DFT results

r2SCAN predicts that Cu (copper) (space group Fm$\bar{3}$m, #225) (under [221] uniaxial tensile stress) has a lateral strain ε$_{lat}$ normal to the plane containing the load axis and [1$\bar{1}$0] at 1% longitudinal tensile strain of -0.7 %, a lateral strain ε$_{lat}$ normal to the plane containing the load axis and [1$\bar{1}$0] at 2.5% longitudinal tensile strain of -1.7 %, a lateral strain ε$_{lat}$ normal to the plane containing the load axis and [1$\bar{1}$0] at 5% longitudinal tensile strain of -3.7 %, a lateral strain ε$_{lat}$ normal to the plane containing the load axis and [1$\bar{1}$0] at 6.2% longitudinal tensile strain of -5.0 %, a lateral strain ε$_{lat}$ normal to the plane containing the load axis and [1$\bar{1}$0] at 7.5% longitudinal tensile strain of -6.5 % and a lateral strain ε$_{lat}$ normal to the plane containing the load axis and [1$\bar{1}$0] at 10% longitudinal tensile strain of -11.0 %.
transition-state theory on ωB97M-V//r2SCAN+rVV10 gives the reaction EtSH → SEt* + H* (by S-H scission, opening one of the surface's Si-O bonds; EtSH = ethanethiol) on methyl-functionalized amorphous SiO$_2$ (model of SiOCH) with 2.8 Si-CH$_3$/nm² and 1.4 OH/nm² (lateral cell area 1.45 nm², under 10 Pa of gas) (remark: r2SCAN+rVV10 missed its lab check on sticking probabilities; one patch of a glass that a learned potential made; the slab may have a lower form) an Arrhenius parameter E$_a$ for the rate constant from the adsorbed state at 250 °C of 1.58 eV, a log k (base 10, k in s⁻¹) for the surface reaction from the adsorbed state at 250 °C of -4.2, a log10 of the rate constant of the reverse reaction in s⁻¹ at 250 °C of 0.7 and a log10 of the site-normalized forward reaction rate in s⁻¹ at 250 °C, treating the reaction as irreversible of -10.8.
LAK + a wind-force scattering model gives the jump of one solute Mo atom into a neighboring Ru vacancy in Ru (space group P63/mmc) (2.64 Å jump with fractional vector 0.33, 0.67, 0.5) (remark: the same calculation in r2SCAN missed its lab check; its sign is often wrong in transition metals) an electron-wind coefficient K = Z*$_{wind}$ ρ for current along the jump (negative for a push along the electron flow) of 175 micro-ohm cm.
r2SCAN+rVV10//rev-vdW-DF2 predicts that the elementary step Ti(C$_6$H$_6$)(NH$_3$)* → Ti(NH$_3$)* + C$_6$H$_6$* on TiN(100) with mixed N/Ti termination (remark: the same calculation in rev-vdW-DF2 missed its lab check; the top lies below the separated reactants or products) has an activation barrier relative to the adsorbed reactant of 1.70 eV.
PBE0-D3(BJ)/SMD//B3LYP-D4 gives Si-Si bond oxidation in an aqueous medium with HO$_2$⁻ as the oxidant (silicon represented by a Si(SiH$_3$)$_2$F-SiH$_3$ cluster) (stepwise oxidation mechanism, 3 additional explicit waters, etchant concentration 1 mol/L) (remark: this method missed its lab check) a Gibbs energy of the fourth transition state relative to the separated reactants (Si-O forms, Si-Si breaks, O-O breaks and H transfer, 25 °C) of -7.8 kJ/mol and a Gibbs free energy of the product complex relative to the separated reactants at 25 °C of -506.6 kJ mol⁻¹.
PBE0-D3(BJ)//ωB97X-D3(BJ) gives the gas-phase ion-pair formation e⁻ + AsMe2Ph → AsMe2⁺ + Ph⁻ + e⁻ (remark: not checked against measurements) a thermodynamic threshold energy at 0 K of 10.08 eV.
binary-encounter-Bethe (BEB) theory on Hartree-Fock orbitals with an ωB97M-V threshold gives gaseous SiMe3(iBu) (name: isobutyltrimethylsilane) (remark: not checked against measurements) a 70 eV total electron ionisation (EI) cross-section of 22.6 Å², a 100 eV total electron ionisation (EI) cross-section of 21.9 Å², a 200 eV total electron ionisation (EI) cross-section of 17.1 Å², a 500 eV total electron ionisation (EI) cross-section of 9.92 Å² and a 1000 eV total electron ionisation (EI) cross-section of 5.98 Å².
r2SCAN-D4//ωB97X-D3(BJ) predicts that the gas-phase dissociative electron attachment e⁻ + EtCHO → CH2CHO⁻ + CH3 (parent molecule: propanal) (remark: not checked against measurements) has a thermodynamic threshold energy at 0 K of 1.46 eV.
r2SCAN molecular dynamics predicts that the recoil ejection of SiF3 from the surface of Si(100)-(2×1), with one H on each dimer atom, then modified (added HF: 3.4 per nm²) (kick along the outward normal to the group SiF3 as a whole, which has 1 Si-Si bond to the surface and whose Si lies 1.08 Å below the highest atom, 1.18 nm² cell at 0 K) (remark: not checked against measurements) has a kinetic energy left in the outward centre-of-mass motion of SiF$_3$ once free of the surface, estimated for a recoil of 4.776 eV of 0.02 eV.
optB88-vdW//rev-vdW-DF2 gives BCl adsorbed on the Mo (111) facet (remark: the same calculation in rev-vdW-DF2 missed its lab check; some starts fell apart, so it may be short-lived) a ΔE$_{form}$ with BH$_3$, HCl and H$_2$ gases as the energy reference of -2.42 eV.
optB88-vdW//r2SCAN+rVV10 predicts that MoO2Cl2 adsorbed on amorphous MoO$_3$ slab with a surface OH density of 4.1 per nm², modeling the native oxide on molybdenum (1.46 nm² supercell) (remark: not checked against measurements; one patch of a glass that a learned potential made) has an adsorption energy of the intact molecule, negative when bound of -0.94 eV.
r2SCAN+rVV10 predicts that a free-standing (01-11) film of 6 cation layers cut from hexagonal (P-3m1) La2O3 (indexed using lattice parameters 3.9, 3.9 and 6.1 Å, 2×1 simulation cell, 3 HCl per 55 Å² added to each of the two surfaces) (remark: not checked against measurements; sensitive to the arrangement of H; the k-mesh can miss a band edge) has an electron affinity χ referenced to the bulk CBM on the side with the higher vacuum level of 3.26 eV and an E$_{ea}$ relative to the bulk conduction-band edge (face with the lower vacuum energy) of 3.22 eV.
LDA on r2SCAN geometries predicts that glide on (0001) with slip vector 1/3[2$\bar{1}$$\bar{1}$0] in SiC (carborundum) (space group P6$_3$mc, #186) (4H stacking, shuffle-type plane, 2×10²⁰ conduction electrons per cubic centimetre) (remark: not checked against measurements) has an unstable stacking energy, atoms relaxed only perpendicular to the fault plane of 3922 mJ/m².
harmonic transition-state theory on r2SCAN+rVV10//rev-vdW-DF2 gives the reaction AlCl3* → AlCl2* + Cl* on Al/Ni-terminated NiAl(110) precovered with 12.8 Al per nm² (0.94 nm² cell) (remark: the same calculation in rev-vdW-DF2 missed its lab check on clean surfaces' barriers; the barrier may be too high, as the path starts above the reactants' lowest state; the surface itself rearranges; may be too fast, as any rise to the separated fragments isn't counted) a log10(k$_f$/s⁻¹) at 200 °C of 7.7, a log10(k$_f$/s⁻¹) at 300 °C of 8.6, a log10(k$_f$/s⁻¹) at 400 °C of 9.3 and a base-10 logarithm of the reactive sticking coefficient at 300 °C of 0.0.
PBEsol predicts that h-BN-like AlN with 33.3% Er substitution on the cation sublattice, layers constrained to be planar (zero pressure, one Al$_{32}$Er$_{16}$N$_{48}$ SQS) (remark: not checked against measurements) has a unit-cell edge length a of 3.517 Å and a lattice parameter c of 4.495 Å.
PBEsol (partly with r2SCAN force constants) + T-matrix and Boltzmann transport gives the oxygen monovacancy (V_O) in ZnInGaO$_4$ (IGZO) (space group R3m, #160) (RTA at 300 K, 1×10²⁰ cm⁻³ neutral defects on Zn1In3-coordinated oxygen sites of the ordered structure) (remark: the same calculation in r2SCAN missed its lab check; the real, disordered material conducts heat much less well; a lower structure may have been missed; this charge state may not be the stable one) a phonon frequency at 50% cumulative lattice thermal conductivity of 1.3 THz and a MFP at the 50% point of the phonon thermal conductivity accumulation function of 130 nm.
rev-vdW-DF2 gives Ir(Me-amd) adsorbed on Al/Ir-terminated IrAl(110) (Me-amd: N,N'-dimethylacetamidinate) (remark: this method missed its lab check) a reaction energy to form it from solid iridium and gaseous CH$_4$, NH$_3$ and H$_2$ of 4.61 eV.
transition-state theory on ωB97M(2)//PBE0-D3(BJ) predicts that the gas-phase reaction GeMe3(OMe) → GeHMe3 + HCHO (remark: not checked against measurements) has a log10 k∞ (s⁻¹) at 200 °C of -17.5, a log10 k∞ (s⁻¹) at 300 °C of -12.2 and a log10 k∞ (s⁻¹) at 400 °C of -8.4.
ωB97M-V without VV10//ωB97X-D3(BJ) predicts that gaseous GeCl2(OiPr) (name: dichloro(isopropoxo)germanium) has a dipole moment μ of 2.70 D.
r2SCAN + Boltzmann transport with a constant mean free path predicts that CsCl-type LaAg (space group Pm-3m) (r2SCAN structure) (remark: this method missed its lab check; the lattice has imaginary phonons at 295 K in one or more functionals) has an ordinary R$_H$ at 295 K (low-field limit, negative if electron-like) of 1.41 ×10⁻¹⁰ m³/C.
detailed balance with unit sticking on rev-vdW-DF2 gives HfBr$_3$* on Si-terminated HfSi(210) (cell axes b < c < a) (remark: this method missed its lab check on binding energies) a log₁₀ of the desorption rate coefficient in s⁻¹ at 200 °C of -24.0, a log₁₀ of the desorption rate coefficient in s⁻¹ at 300 °C of -16.8 and a log₁₀ of the desorption rate coefficient in s⁻¹ at 400 °C of -11.7.
B2GP-PLYP-D3(BJ)//ωB97X-D3(BJ) predicts that the gas-phase dissociative ionization e⁻ + TiMeCl3 → TiCl3⁺ + CH3 + 2 e⁻ (remark: not checked against measurements) has a thermodynamic threshold energy at 0 K of 11.07 eV.
LC-ωPBE-D3(BJ)/SMD//B3LYP-D4 gives the wet-etch step in which HF in water breaks the Ge-O bond of the GeO$_2$ cluster model Ge(OH)F$_2$-OGe(OH)$_3$ (1 M etchant, 3 more waters treated explicitly, associative channel) (remark: this method missed its lab check) a Gibbs free energy barrier at 25 °C (largest rise from the reactants or any preceding minimum, including off-path minima) of 41.3 kJ mol⁻¹ and a log10 of the reaction rate per bond in 1/s from the Eyring equation at 25 °C with 1 M etchant of 5.6.
PBEsol + Boltzmann transport with a constant relaxation time predicts that CrB$_4$ (chromium tetraboride) (space group Immm, #71) (r2SCAN-relaxed structure, a < b < c) (remark: the same calculation in r2SCAN missed its lab check on Hall coefficients for a constant mean free path; the lattice has imaginary phonons at 295 K in one or more functionals; so anisotropic that a polycrystal's value can lie far from the mean) has a weak-field ordinary Hall coefficient at 295 K with the magnetic field along the a axis of 8.07 ×10⁻¹⁰ m³/C, an initial slope dρ_H/dB of the ordinary Hall resistivity for B ∥ b at 295 K (negative if electron-like) of -2.29 ×10⁻¹⁰ m³/C, a low-field ordinary Hall coefficient R$_H$ at 295 K for B ∥ c of -14.2 ×10⁻¹⁰ m³/C and a direction-averaged initial slope dρ_H/dB of the ordinary Hall resistivity at 295 K (negative if electron-like) of -2.82 ×10⁻¹⁰ m³/C.